Simulation summary

Calculations on lanthanum nickel silicide (LaNi$_{2}$Si$_{2}$) (No. 139) with vdW-DF-cx yield a DOS within ~0.2 eV of E$_{F}$ of 0.790 states/eV per atom.
Calculations on InGa4PAs4 (R3m) with DFT-HSE06 yield an a of 4.044 angstrom, a lattice parameter c of 49.74 angstrom, a mass density of 5.122 g/cm^3, a nearest-neighbor distance averaged over all atoms of 2.450 angstrom, a minimum first-shell coordination distance d$_{min}$ of In of 2.558 angstrom and a distance from indium to the furthest atom in its first coordination sphere of 2.633 angstrom.
With DFT-r2SCAN, we obtain for the Ta-Mo compound TaMo$_{5}$ (No. 123) a mean atomic volume of 16.0 A^3/atom.
With vdW-DF-cx, we obtain for tungsten boride (WB$_{2}$) (No. 166) a DOS within ~0.2 eV of E$_{F}$ of 0.298 states/eV per atom.
With PET-OMat-S (machine-learned potential), we obtain for the Mg-Zn-In compound MgZnIn (No. 216) (lattice fixed to that of MgAuIn) a lowest zone-center optical phonon frequency (negative if imaginary) of 127.7 cm-1.
With DFT-PBEsol, we obtain for magnesium tin sulfide (Mg$_{4}$SnS$_{5}$) (No. 71) a transverse wave speed c$_{T}$ in a polycrystalline solid of 3.662 km/s and a Debye temperature Θ$_{D}$ from the average sound velocity of 454.4 K.
With DFT-HSE06, we obtain for CsAlC$_{2}$S$_{6}$ (No. 148) a computed E$_{g}$^dir of 1.915 eV.
Calculations on the Ti-Nb compound TiNb (No. 227) with PET-OMAD-S (machine-learned potential) yield a B$_{0}$ of 121 GPa.